Calculated properties

Calculations on a shorted capacitor of wurtzite Al0.67Sc0.33N (0001) between Ti-ended TiN(111) electrodes (8 cation planes thick, ordered alloy with zigzag chains of the rarer cation, rock-salt TiN strained to fit the film, abrupt single-domain model, with Sc in place of all the outermost cations at its top interface, polarized toward the top interface, at the interface that the polarization points toward) with r2SCAN+rVV10 (remark: not checked against measurements; the electrode is strained by up to 5.6%; the film reconstructed here) yield a distance between the film's outermost cation plane and the first electrode plane of 2.80 angstrom, a corrugation of the electrode plane nearest the film of 0.06 angstrom, an area-normalized Bader charge of the adjacent half-electrode of 1.48 e/nm², an average net charge on the film's outermost nitrogen atoms from Bader analysis of -1.92 e and a Δz$_{max}$ of the film's N beyond its outermost cations of 1.39 angstrom.
With r2SCAN+rVV10, we obtain for a zero-bias MIM junction of FE HfO$_2$(001) (Pca2_1) with Mo(110) on both sides (8 cation planes thick, bcc Mo strained to fit the film, abrupt single-domain model, polarization counted from cubic fluorite, with 1/2 O added for each outermost cation at its top interface, polarized away from the top interface, at the interface that the polarization points toward) (remark: not checked against measurements) a distance between the film's outermost cation plane and the first electrode plane of 2.57 angstrom, a corrugation of the electrode plane nearest the film of 0.39 angstrom, an area-normalized Bader charge of the adjacent half-electrode of -0.30 e/nm², an average net charge on the film's outermost oxygen atoms from Bader analysis of -1.26 e and a Δz$_{max}$ of the film's O beyond its outermost cations of 0.84 angstrom.
Calculations on a polar orthorhombic Hf$_{0.5}$Zr$_{0.5}$O$_2$(111) thin film (space group Pca2_1) with rhodium (111) top and bottom electrodes shorted together (6 cation planes thick, ordered alloy, fcc Rh strained to fit the film, abrupt single-domain model, polarization counted from cubic fluorite, with 1 O added for each outermost cation at its top interface, polarized toward the top interface, at the interface that the polarization points away from) with r2SCAN+rVV10 (remark: not checked against measurements) yield a distance between the film's outermost cation plane and the first electrode plane of 2.88 angstrom, a corrugation of the electrode plane nearest the film of 0.17 angstrom, an area-normalized Bader charge of the adjacent half-electrode of 1.16 e/nm², an average net charge on the film's outermost oxygen atoms from Bader analysis of -1.22 e and a Δz$_{max}$ of the film's O beyond its outermost cations of 1.01 angstrom.
Calculations on a zero-bias MIM junction of FE HfO$_2$(001) (Pca2_1) with W(110) on both sides (8 cation planes thick, bcc W strained to fit the film, abrupt single-domain model, polarization counted from cubic fluorite, with 1/2 O removed and 1/2 N added for each outermost cation at its top interface, polarized away from the top interface, at the interface that the polarization points toward) with r2SCAN+rVV10 (remark: not checked against measurements) yield a distance between the film's outermost cation plane and the first electrode plane of 2.55 angstrom, a corrugation of the electrode plane nearest the film of 0.35 angstrom, an area-normalized Bader charge of the adjacent half-electrode of -0.17 e/nm², an average net charge on the film's outermost oxygen atoms from Bader analysis of -1.26 e and a Δz$_{max}$ of the film's O beyond its outermost cations of 0.87 angstrom.
With r2SCAN+rVV10, we obtain for a shorted capacitor of tetragonal (P4mm) KNbO3 (001) between TiN(001) electrodes (16 cation planes thick, ending in NbO2 below and KO above, rock-salt TiN strained to fit the film, started as one domain, polarized away from the top interface, at the interface that the polarization points away from) (remark: not checked against measurements; the electrode is strained by up to 6.0%) a distance between the film's outermost cation plane and the first electrode plane of 2.69 angstrom, a corrugation of the electrode plane nearest the film of 0.86 angstrom, an area-normalized Bader charge of the adjacent half-electrode of 2.87 e/nm², an average net charge on the film's outermost oxygen atoms from Bader analysis of -1.20 e and a Δz$_{max}$ of the film's O beyond its outermost cations of 0.42 angstrom.
Calculations on a zero-bias MIM junction of FE Hf$_{0.5}$Zr$_{0.5}$O$_2$(001) (Pca2_1) with Mo(110) on both sides (8 cation planes thick, ordered alloy, bcc Mo strained to fit the film, abrupt single-domain model, polarization counted from cubic fluorite, with Zn in place of all the outermost cations and 1 O removed for each outermost cation at its top interface, polarized away from the top interface, at the interface that the polarization points toward) with r2SCAN+rVV10 (remark: not checked against measurements; the film reconstructed here) yield a distance between the film's outermost cation plane and the first electrode plane of 2.59 angstrom, a corrugation of the electrode plane nearest the film of 0.30 angstrom, an area-normalized Bader charge of the adjacent half-electrode of 0.50 e/nm², an average net charge on the film's outermost oxygen atoms from Bader analysis of -1.26 e and a Δz$_{max}$ of the film's O beyond its outermost cations of 1.09 angstrom.
With r2SCAN+rVV10, we obtain for an MFM capacitor at V = 0 (film: Pca21 ZrO$_2$ (001), both electrodes: TiN (111) with Ti termination) (8 cation planes thick, rock-salt TiN strained to fit the film, abrupt single-domain model, polarization counted from cubic fluorite, with 1/2 O added and 1/2 H added for each outermost cation at its top interface, polarized away from the top interface, at the interface that the polarization points toward) (remark: not checked against measurements; the film reconstructed here) a distance between the film's outermost cation plane and the first electrode plane of 2.60 angstrom, a corrugation of the electrode plane nearest the film of 0.29 angstrom, an area-normalized Bader charge of the adjacent half-electrode of 5.75 e/nm², an average net charge on the film's outermost oxygen atoms from Bader analysis of -1.42 e and a Δz$_{max}$ of the film's O beyond its outermost cations of 1.51 angstrom.
With r2SCAN+rVV10, we obtain for a tetragonal KNbO$_3$(001) film (space group P4mm) between two short-circuited SrO-terminated SrNbO$_3$(001) electrodes (17 cation planes thick, ending in NbO2, cubic perovskite SrNbO3 strained to fit the film, started as one domain, polarity named as it started, at the interface that the polarization points toward) (remark: not checked against measurements; the film split into two opposed domains, so its polarization and field are only means) a distance between the film's outermost cation plane and the first electrode plane of 2.08 angstrom, a corrugation of the electrode plane nearest the film of 0.16 angstrom, an area-normalized Bader charge of the adjacent half-electrode of 1.96 e/nm², an average net charge on the film's outermost oxygen atoms from Bader analysis of -1.31 e and a Δz$_{max}$ of the film's O beyond its outermost cations of 0.25 angstrom.